With rMS-RPBEl, we obtain for a free-standing 2D crystal of Pt2TiHfSe8 a calculated widest gap near the Fermi level of 0.961 eV and a calculated gap between filled and empty levels of 0.961 eV.
With PBEsol, we obtain for Hg3SnSe4(100) (I-42m) (15.7 Å thick) a surface energy of 0.33 J/m2.
With r²SCAN, we obtain for cubic RuSe2(001) (12.0 Å thick) a surface energy of 1.05 J/m2.
With rMS-RPBEl, we obtain for Si substituting for Al in SrTaIr2Al (I-4m2) (1 in 5) (remark: doubtful: it includes the strain energy of another functional's geometry) a substitution energy of 0.19 eV.
Calculations on Mn(Sc) in PdPtSc2 (P4/mmm) (1/16 substitution) with PBEsol yield a density of states within about 0.4 eV of the Fermi level of 0.653 states/eV per atom, a spin polarisation near the Fermi level of -3.85 %, a net spin moment of the cell of 4.467 μB and a largest spin moment on one atom of 4.049 μB.
With rev-vdW-DF2, we obtain for a free-standing 2D crystal of Ag2TeCl6 (R-3) (2 layers thick) an electron effective mass of 0.81 m_e.
Calculations on Pd4Pt5Ru (P4/mmm) with PET-OMAD-S (machine-learned potential) yield an elastic constant C44 of 83.43 GPa, a Poisson's ratio (Hill average) of 0.360, a longitudinal speed of sound in a polycrystal of 4.494 km/s, a transverse speed of sound in a polycrystal of 2.104 km/s and an elastic Debye temperature of 288.6 K.
Calculations on VTi2Si6(001) (C222) (19.4 Å thick) with r²SCAN yield a surface energy of 1.92 J/m2.
With r2SCAN+rVV10, we obtain for the (101) surface of Fe3Co2Pd (P4/mmm) (10.4 Å film) a work function of 4.39 eV.
Calculations on the (11-20) surface of KPrS2 (R-3m) (4.1 Å film) with SevenNet-0 (machine-learned potential) yield a surface energy of 0.54 J/m2.
With r²SCAN, we obtain for Zn5Pd4Hf(110) (P4/mmm) (4.4 Å thick) a density of states within about 0.2 eV of the Fermi level of 0.540 states/eV per atom.
With r²SCAN, we obtain for Au2V3 (I4/mmm) a lattice constant a of 3.080 Å, a lattice constant c of 15.65 Å, a density of 12.23 g/cm³, a mean distance to the nearest neighbour of 2.619 Å and a shortest distance between two atoms of 2.564 Å.
Calculations on Ru4NbTi3(110) (P4/mmm) (4.3 Å thick) with r2SCAN+rVV10 yield a work function of 4.43 eV.
With HSE06, we obtain for neutral V(Ga) in Al3Ga2PdMg3 (P31m) (27-atom host supercell, chemical potentials taken from the elemental phases) (remark: doubtful: it includes the strain energy of another functional's geometry) a formation energy of 1.21 eV.
Calculations on neutral O(i) in CuYF6 (R-3) (32-atom host supercell, chemical potentials taken from the elemental phases) with SevenNet-l3i5 (machine-learned potential) yield a formation energy of 2.03 eV.
Calculations on Zn6Au2CuTa3 (Cmmm) with PBEsol yield a longitudinal speed of sound in a polycrystal of 4.260 km/s, a transverse speed of sound in a polycrystal of 2.121 km/s and an elastic Debye temperature of 287.6 K.
With HSE06, we obtain for Zn3Cd2Mg3O8 (Pm) a calculated widest gap near the Fermi level of 2.254 eV and a calculated gap between filled and empty levels of 2.254 eV.
Calculations on Zn2PdNb(110) (P4/mmm) (4.1 Å thick) with HSE06 yield a work function of 4.31 eV.
With PET-OMat-S (machine-learned potential), we obtain for wurtzite-derived Mg2SbN3 a formation energy of -0.42 eV/atom.
Calculations on a neutral P vacancy (site 2 of 3) in In2PAs (Pmm2) (32-atom cell) with r2SCAN+D4 (remark: doubtful: the moment doesn't fit the electron count, so bands are partly filled on this k-mesh) yield a net spin moment of the cell of 0.778 μB and a largest spin moment on one atom of 0.103 μB.
Calculations on Zr4HfC5(110) (I4/mmm) (9.3 Å thick) with HSE06 (remark: doubtful: it includes the strain energy of another functional's geometry) yield a surface energy of 1.77 J/m2.
Calculations on Sb(Te) (site 2 of 4) in MoWS2Te2 (Pm) (1/8 substitution) with HSE06 yield a calculated widest gap near the Fermi level of 0.351 eV and a calculated gap between filled and empty levels of 0.000 eV.
Calculations on neutral V(La) in GaAu4La2Si3 (P-4m2) (30 atoms per supercell) with r2SCAN+rVV10+SOC yield a density of states within about 0.4 eV of the Fermi level of 0.384 states/eV per atom.
Calculations on Ru4Y5Ca(110) (P4/mmm) (9.6 Å thick) with HSE06 (remark: doubtful: it includes the strain energy of another functional's geometry) yield a surface energy of 1.38 J/m2.